formula & symmetry & case & method & remark & result & measured \\
\hline
CoAl (cobalt aluminide) & Imma & - & GGA-PBE & - & maximum site-projected spin moment 0.104 Bohr magnetons; energy relative to the ordered R3̄m structure -31.45 meV atom⁻¹ & - \\
Pd2GeSi & P4mm & - & GGA-PBEsol & - & lowest zone-center optical phonon frequency (negative if imaginary) 111.5 cm^-1 & - \\
TlI₃ (thallium triiodide) & I4/mmm & - & PBEsol+D3(BJ) & doubtful: it includes the strain energy of another functional's geometry & E_f -0.6 eV per atom & - \\
TaTi₃Si₄ & Pmmm & - & GGA-PBEsol & - & E_f -0.5 eV per atom & - \\
VMoTe₄ & P6̄m2 & +1.5% (0001) biaxial strain & rev-vdW-DF2 & - & εzz (z normal to the (0001) plane) -1.270 % & - \\
51R-silicon carbide & - & +1.5% (0001) biaxial strain & r²SCAN & - & mh* (harmonic average over directions) 0.505 mₑ; strain energy 8.654 meV atom⁻¹; mean biaxial stress (tension positive) 8.794 GPa & unstrained SiC (4H, P63mc): hole mass 1 m_e (300 K) \\
RuPd₄PtSi₃ & Pm & - & GGA-PBEsol & - & mean distance between the ruthenium site and the 11 closest atoms 2.733 Å & - \\
MoVS4 & P-6m2 & +0.5% biaxial strain in the (0001) plane & LDA & - & electronic density of states near the Fermi level (within about 0.2 eV) 0.519 states/eV per atom; maximum site-projected spin moment 0.000 Bohr magnetons; spin polarization P close to the Fermi level -12.42 %; strain energy 0.898 meV atom⁻¹; mean biaxial stress (tension positive) 1.589 GPa & - \\
Sc₂Se₂Te & - & free-standing 2D crystal, lattice parameters set to Ga₂Se₂Te values & RPBE & - & EA 4.5 eV & - \\
ordered Ge₀.₅Si₀.₅O₂ & Cmmm & -1% strain applied along the [100] axis & GGA-PBE & - & cell volume per atom 9 Å^3/atom & - \\
Ti₃Sc₄O₁₂ & R3̄ & - & SevenNet-l3i5 (machine-learned potential) & without LO-TO splitting & highest optical phonon frequency at Γ 741 cm^-1 & - \\
YScAl2O6 & P-3m1 & - & GGA-PBE & - & density 4.170 g/cm3; average nearest-neighbor distance ⟨dNN⟩ 1.937 Å; lattice parameter a 3.359 Å; lattice constant c 11.57 Å; mean distance between the scandium site and the 6 closest atoms 2.167 Å & - \\